Computed values

orthorhombic NbW2Pt2Al4 (space group C222, orthorhombic) / PBEsol / ΔEf: -0.20 eV/atom
triclinic Zr2TeSe (space group P-1, triclinic) / r²SCAN / calculated density: 7.214 g/cm^3 / average nearest-neighbor distance: 2.788 angstrom / unit-cell parameter a: 3.684 angstrom / b-axis length: 6.489 angstrom / c: 8.357 angstrom
rhombohedral W2GaC (space group R3m, rhombohedral) / RPA@r²SCAN / ΔEf: 0.07 eV/atom
orthorhombic Ta6Te3S (space group Amm2, orthorhombic), under an applied pressure of 4 GPa / r²SCAN+D3(BJ) (remark: doubtful) / DOS within ~0.2 eV of EF: 0.592 states/eV per atom
rhombohedral Zr4Cr3C2N5 (space group R3m, rhombohedral) / SevenNet-0 (machine-learned potential) / ΔEf: -0.92 eV/atom
triclinic Cs2Cu2ZrTe4 (space group P1, triclinic) / PBEsol (remark: doubtful: the gap is so narrow that the bands may be inverted) / hole effective mass (harmonic mean over directions): 0.485 m₀
trigonal TaSiAs (space group P3_112, trigonal) / r²SCAN (remark: doubtful: the average over energy may be far from the value at the Fermi level itself, and can even change the other way) / DOS within ~0.2 eV of EF: 0.415 states/eV per atom
monoclinic In5BiS9 (space group Cm, monoclinic) / LDA (remark: doubtful: it includes the strain energy of another functional's geometry) / ΔEf: -0.69 eV/atom
HfNi2Zn (space group P4/mmm) / rVV10 / θD from the mean sound velocity: 298.5 K
MnSn (space group C2/m) / r²SCAN / average distance from the Mn site to its first coordination shell: 2.865 angstrom
tetragonal LiGaGeSe4 (space group I-4, tetragonal) / HSE06 / calculated lowest direct band-gap energy E_dir: 2.960 eV / hole effective mass (harmonic mean over directions): 0.574 m₀
MgZnSe2 (space group P1) / PET-MAD-S 1.6 (machine-learned potential) / volume per atom: 24.5 Å^3/atom
trigonal Hf3S4SeTe (space group P3m1, trigonal), (0001) plane strained biaxially by +0.8% / r²SCAN+D3(BJ) / unit-cell parameter a: 3.712 angstrom / c: 18.24 angstrom / calculated density: 6.639 g/cm^3 / average nearest-neighbor distance: 2.605 angstrom / minimum first-shell distance around Te: 2.858 angstrom / maximum distance from Te to its first-shell neighbors: 2.858 angstrom
orthorhombic MoPtGa (space group Cmmm, orthorhombic), +2% uniaxial deformation along [100] / HISS+SOC / DOS within ~0.2 eV of EF: 0.435 states/eV per atom
rhombohedral ScAlO3 (space group R-3c, rhombohedral) / HSE06 / ΔEf: -3.37 eV/atom
orthorhombic Y3TaS7 (space group Cmcm, orthorhombic) / MACE-MPA-0 (machine-learned potential) / GH: 26.58 GPa / modulus of elasticity (Hill average): 71.51 GPa / VRH Poisson's ratio: 0.345 / longitudinal wave speed cL in a polycrystal: 5.059 km/s / polycrystalline transverse sound velocity: 2.459 km/s / θD from the mean sound velocity: 288.9 K